Computed values

Experiment gives RuPSe (P21/c) a density of 7.14 g/cm³ (arsenopyrite type, 298 K, X-ray density). Calculations on RuPSe (P2₁/c) with r²SCAN yield a D_calc of 7.04 g/cm^3, a signed distance to the hull of all other phases (positive above) of -88 meV/atom and a crystal binding energy relative to isolated atoms of 4.77 eV atom⁻¹.

In experiments on Na2MoO4 (Fd-3m), the density is 3.5 g/cm³. With r²SCAN, we obtain for Na₂MoO₄ (P-1) a D_calc of 2.86 g/cm^3, a signed distance to the hull of all other phases (positive above) of 43 meV/atom and a crystal binding energy relative to isolated atoms of 4.93 eV atom⁻¹.

In experiments on Y2Se3 (Fddd), the density is 5.13 g/cm³. Calculations on Y₂Se₃ (C2/m) with r²SCAN+rVV10 yield a D_calc of 4.84 g/cm^3, a signed distance to the hull of all other phases (positive above) of -69 meV/atom and a crystal binding energy relative to isolated atoms of 5.54 eV atom⁻¹.

Calculations on La₄CoNi₃Al₄ (Pmc2₁) with r²SCAN+rVV10 yield a D_calc of 6.36 g/cm^3, a crystal binding energy relative to isolated atoms of 4.74 eV atom⁻¹ and a D(EF) of 0.338 per eV per atom.

With r²SCAN+rVV10, we obtain for BaLu₂Hf₄S₁₂ (P-3) a D_calc of 5.44 g/cm^3, a signed distance to the hull of all other phases (positive above) of 26 meV/atom and a crystal binding energy relative to isolated atoms of 5.97 eV atom⁻¹.

Calculations on Ra₂InSb₂F (P4₂/mcm) with r²SCAN yield a D_calc of 6.53 g/cm^3, a signed distance to the hull of all other phases (positive above) of -13 meV/atom and a crystal binding energy relative to isolated atoms of 3.57 eV atom⁻¹.

With r²SCAN+rVV10, we obtain for Cs₂MgI₂Cl₂ (I4/mmm) a D_calc of 4.04 g/cm^3 and a crystal binding energy relative to isolated atoms of 3.24 eV atom⁻¹.

With r²SCAN, we obtain for ZrCuP2 (P4/nmm) a D_calc of 5.97 g/cm^3, a signed distance to the hull of all other phases (positive above) of 41 meV/atom, a crystal binding energy relative to isolated atoms of 4.94 eV atom⁻¹ and a D(EF) of 0.34 per eV per atom.

With r²SCAN, we obtain for KAlW₂O₈ (R-3m) a D_calc of 4.14 g/cm^3 and a crystal binding energy relative to isolated atoms of 6.07 eV atom⁻¹.

With r²SCAN+rVV10, we obtain for Ge₇As (P-3m1) a D_calc of 5.37 g/cm^3, a signed distance to the hull of all other phases (positive above) of 36 meV/atom, a crystal binding energy relative to isolated atoms of 3.91 eV atom⁻¹ and a D(EF) of 0.02 per eV per atom.

When ZrW2O8 (cubic, ordered, P213) is measured, the density is 5.0345 g/cm³ (0.3 K). Calculations on ZrW₂O₈ (P-1) with r²SCAN+rVV10 yield a D_calc of 7.00 g/cm^3 and a signed distance to the hull of all other phases (positive above) of 97 meV/atom.

Calculations on MgSc₅Nb₆O₂₄ (P1) with r²SCAN yield a D_calc of 4.73 g/cm^3, a signed distance to the hull of all other phases (positive above) of 33 meV/atom and a crystal binding energy relative to isolated atoms of 6.80 eV atom⁻¹.

Calculations on CuNb8Si2S16F6 (P3m1) with vdW-DF3-opt2 yield a D_calc of 4.00 g/cm^3, a signed distance to the hull of all other phases (positive above) of 45 meV/atom and a D(EF) of 0.40 per eV per atom.

Calculations on Cu₄CdZnGe₂O₈ (P1) with r²SCAN yield a D_calc of 6.06 g/cm^3, a signed distance to the hull of all other phases (positive above) of 136 meV/atom and a crystal binding energy relative to isolated atoms of 4.16 eV atom⁻¹.

Calculations on SnGeTe2 (Pm) with r²SCAN+rVV10 yield a D_calc of 6.15 g/cm^3, a signed distance to the hull of all other phases (positive above) of 34 meV/atom and a crystal binding energy relative to isolated atoms of 3.28 eV atom⁻¹.

With r²SCAN, we obtain for ScNi₃Al₂ (P-3m1) a D_calc of 5.87 g/cm^3, a signed distance to the hull of all other phases (positive above) of 25 meV/atom, a crystal binding energy relative to isolated atoms of 4.81 eV atom⁻¹ and a D(EF) of 0.50 per eV per atom.

Calculations on Zn₂AlAsSe₂ (Imm2) with r²SCAN yield a D_calc of 4.74 g/cm^3, a signed distance to the hull of all other phases (positive above) of 9 meV/atom and a crystal binding energy relative to isolated atoms of 3.18 eV atom⁻¹.

Calculations on ScAl₃C₃ (P6₃/mmc) with r²SCAN yield a D_calc of 3.32 g/cm^3 and a crystal binding energy relative to isolated atoms of 5.87 eV atom⁻¹.

With r²SCAN+U, we obtain for Ti₅GeO₁₂ (I-4m2) a D_calc of 4.10 g/cm^3 and a signed distance to the hull of all other phases (positive above) of 22 meV/atom.

Calculations on BaInCl (R-3m) with r²SCAN+rVV10 yield a D_calc of 4.68 g/cm^3, a signed distance to the hull of all other phases (positive above) of 103 meV/atom, a crystal binding energy relative to isolated atoms of 3.80 eV atom⁻¹ and a D(EF) of 0.20 per eV per atom.

With r²SCAN, we obtain for Ru₂TlAs₂ (I4/mmm) a D_calc of 8.39 g/cm^3, a crystal binding energy relative to isolated atoms of 4.24 eV atom⁻¹ and a D(EF) of 0.559 per eV per atom.

Calculations on Bi31TcAs16S32 (Pm) with r²SCAN+rVV10 yield a D_calc of 7.15 g/cm^3, a signed distance to the hull of all other phases (positive above) of 40 meV/atom and a crystal binding energy relative to isolated atoms of 3.20 eV atom⁻¹.

With r²SCAN, we obtain for UReB₄ (P2/m) a D_calc of 12.55 g/cm^3, a signed distance to the hull of all other phases (positive above) of 126 meV/atom, a crystal binding energy relative to isolated atoms of 6.75 eV atom⁻¹ and a D(EF) of 0.39 per eV per atom.

Calculations on GaSbSe (Pbam) with r²SCAN+D4 yield a D_calc of 5.36 g/cm^3 and a signed distance to the hull of all other phases (positive above) of 10 meV/atom.

Calculations on MgCo₂Al₆O₁₂ (I4₁/amd) with r²SCAN+U yield a D_calc of 4.13 g/cm^3 and a signed distance to the hull of all other phases (positive above) of 0 meV/atom.

With r²SCAN, we obtain for RbBa₄Nb₁₃O₂₂ (I4mm) a D_calc of 6.64 g/cm^3, a signed distance to the hull of all other phases (positive above) of 25 meV/atom and a D(EF) of 0.17 per eV per atom.

With r²SCAN, we obtain for YZrOs4 (P63mc) a D_calc of 15.06 g/cm^3, a signed distance to the hull of all other phases (positive above) of 20 meV/atom, a crystal binding energy relative to isolated atoms of 7.41 eV atom⁻¹ and a D(EF) of 0.86 per eV per atom.

Calculations on CsIr₄Ga₂Si₂ (I4/mmm) with r²SCAN+rVV10 yield a D_calc of 10.60 g/cm^3, a signed distance to the hull of all other phases (positive above) of 149 meV/atom, a crystal binding energy relative to isolated atoms of 5.57 eV atom⁻¹ and a D(EF) of 0.39 per eV per atom.

With GGA-PBEsol, we obtain for V₅Re₄S (Cmcm) a D_calc of 12.80 g/cm^3, a signed distance to the hull of all other phases (positive above) of 54 meV/atom and a D(EF) of 0.53 per eV per atom.

Calculations on WMoTe₄ (Pmmn) with r²SCAN+rVV10 yield a D_calc of 8.51 g/cm^3, a signed distance to the hull of all other phases (positive above) of 14 meV/atom and a crystal binding energy relative to isolated atoms of 4.27 eV atom⁻¹.

With r²SCAN+rVV10, we obtain for Zn3As2S2 (I41/amd) a D_calc of 4.69 g/cm^3, a signed distance to the hull of all other phases (positive above) of 62 meV/atom, a crystal binding energy relative to isolated atoms of 3.05 eV atom⁻¹ and a D(EF) of 0.15 per eV per atom.

Calculations on Mn₆Pd₇Ge₅ (Imm2) with r²SCAN yield a D_calc of 8.68 g/cm^3, a signed distance to the hull of all other phases (positive above) of 49 meV/atom, a crystal binding energy relative to isolated atoms of 4.14 eV atom⁻¹ and a D(EF) of 0.30 per eV per atom.